Computed values

DFT-r2SCAN gives Au1 La5 in P4/mmm a DOS within ~0.4 eV of E$_F$ of 1.347 states/eV per atom. DFT (LDA) predicts that Fe1 H1 Ti1 in Pmma has a DOS within ~0.4 eV of E$_F$ of 0.634 states/eV per atom. DFT-r2SCAN gives MgPt3 in Cmmm a DOS within ~0.4 eV of E$_F$ of 0.634 states/eV per atom. DFT-r2SCAN predicts that $\mathrm{Cu_{Fe}}$ in B2 Fe1 W2 in P4/mbm (1 in 6) has a DOS within ~0.4 eV of E$_F$ of 0.414 states/eV per atom, a DOS spin polarization near E$_F$ of -3.19 %, a net spin magnetisation per cell of 10.91 μ_B and a maximum site-projected spin moment of 2.137 μ_B. OFR2 predicts that $\mathrm{Pt_{Au}}$ (5-fold site) in Au3 Ge1 Sn4 Sr2 in C222 (1 in 9) has a DOS within ~0.4 eV of E$_F$ of 0.349 states/eV per atom. DFT-PBEsol gives $\mathrm{V_{Co}}^{×}$ (next to 4 Co, 6 Ni and 2 Ru) in Co4 Ni3 Ru1 in Pmmm (32-atom cell) a DOS within ~0.4 eV of E$_F$ of 1.427 states/eV per atom, a DOS spin polarization near E$_F$ of -27.03 %, a net spin magnetisation per cell of 30.36 μ_B and a maximum site-projected spin moment of 1.751 μ_B. rev-vdW-DF2 predicts that $\mathrm{As_{Te}}$ in Cd1 Cu2 Se2 Sn1 Te2 in Fmm2 (1 in 8) has a DOS within ~0.4 eV of E$_F$ of 0.280 states/eV per atom. HSE12s predicts that $\mathrm{Hf_{Ti}}^{×}$ (site 2 of 2) in C8 Hf1 Mo4 Ti3 in P2/m (32-atom cell) has a DOS within ~0.4 eV of E$_F$ of 0.252 states/eV per atom. DFT-HSE06 gives a neutral Al vacancy in AuCuAl in Ama2 (36-atom cell) a DOS within ~0.4 eV of E$_F$ of 0.239 states/eV per atom. DFT-r2SCAN predicts that $\mathrm{V_{N}}^{×}$ (next to 4 Hf and 2 Nb) in C1 Hf2 N3 Nb2 in P4/mmm (32-atom cell) has a DOS within ~0.4 eV of E$_F$ of 0.373 states/eV per atom. EV93 gives $\mathrm{K_{Ba}}$ in Ba2 O6 Ru1 Ti1 in Cmmm (1 in 6) a DOS within ~0.4 eV of E$_F$ of 0.318 states/eV per atom, a DOS spin polarization near E$_F$ of -8.84 %, a net spin magnetisation per cell of 4.161 μ_B and a maximum site-projected spin moment of 1.287 μ_B. DFT (LDA) predicts that $\mathrm{B_{C}}$ (site 7 of 7) in C7 Hf2 Nb1 Ta4 in I4mm (14.3% B) has a DOS within ~0.4 eV of E$_F$ of 0.303 states/eV per atom. DFT-HSE06 predicts that $\mathrm{B_{C}}$ (site 1 of 2) in Al1 C3 Ti4 in P6$_3$/mmc (5.56% B) has a DOS within ~0.4 eV of E$_F$ of 0.208 states/eV per atom. r2SCAN+SOC predicts that $\mathrm{V_{Au}}^{×}$ in Au4 Sc1 Zn3 in P4/mmm (32-atom cell) has a DOS within ~0.4 eV of E$_F$ of 0.358 states/eV per atom. DFT-HSE06 gives Mg5Zn in R32 (remark: doubtful) a DOS within ~0.4 eV of E$_F$ of 0.286 states/eV per atom. TM predicts that La substituting for U in U2Co2In in P4/mbm (1 in 12) has a DOS within ~0.4 eV of E$_F$ of 1.705 states/eV per atom.